We ran DFT (PBEsol) on PtTaTl in F-43m, cubic (remark: doubtful) and found that its average high-frequency dielectric constant is 22.61 and its directionally averaged long-wavelength refractive index is 4.755.

When BaO3 in Aea2 (at 5 GPa) is calculated with HLE16, the average high-frequency dielectric constant is 2.708 and the directionally averaged long-wavelength refractive index is 1.646.

When RbLaPbF6 in P3 is calculated with DFT-LDA, the average high-frequency dielectric constant is 2.941, the directionally averaged long-wavelength refractive index is 1.715 and the linear birefringence (e-ray index minus o-ray index) is 0.030.

We ran r²SCAN+D4 on CuRbS in I4/mmm, tetragonal (started as I-4m2) and found that its average high-frequency dielectric constant is 3.333, its directionally averaged long-wavelength refractive index is 1.826 and its linear birefringence (e-ray index minus o-ray index) is -0.219.

When CsI2 in C2/m, monoclinic (+2% biaxial strain in the (100) plane) is calculated with DFT (PBEsol), the average high-frequency dielectric constant is 4.421 and the directionally averaged long-wavelength refractive index is 2.103.

We ran EV93 on Bi4CaO8Sr in Cm, monoclinic and found that its average high-frequency dielectric constant is 4.777 and its directionally averaged long-wavelength refractive index is 2.186.

When AgScSe2 in R3m, rhombohedral is calculated with r²SCAN+D3(BJ)-ATM, the average high-frequency dielectric constant is 8.417 and the directionally averaged long-wavelength refractive index is 2.901.

We ran DFT (PBEsol) on Mg2Zn2CdS5 in Cm and found that its average high-frequency dielectric constant is 5.260 and its directionally averaged long-wavelength refractive index is 2.293.

When In4LaO12Y3 in Pm, monoclinic is calculated with r2SCAN meta-GGA, the average high-frequency dielectric constant is 4.293 and the directionally averaged long-wavelength refractive index is 2.072.

When Bi2MgO6 in P-31m, trigonal is calculated with EV93 (remark: doubtful), the average high-frequency dielectric constant is 5.304 and the directionally averaged long-wavelength refractive index is 2.303.

When Bi2CaO6Sr in R3, rhombohedral (-2.25% biaxial strain in the (10-10) plane) is calculated with HLE16, the average high-frequency dielectric constant is 4.250 and the directionally averaged long-wavelength refractive index is 2.062.

We ran DFT (PBEsol) on BrF2Li in P63/mmc, hexagonal (remark: doubtful) and found that its average high-frequency dielectric constant is 2.797 and its directionally averaged long-wavelength refractive index is 1.673.